DFT results

When deposition of solid Mo from gaseous MoBr4 and HCOOH by MoBr4 + 2 HCOOH → Mo + 2 CO2 + 4 HBr, with all other species gaseous is calculated with ωB97M(2) with measured sublimation enthalpies (remark: the same calculation in ωB97M-V missed its lab check), the reaction enthalpy at 298 K is -0.15 eV.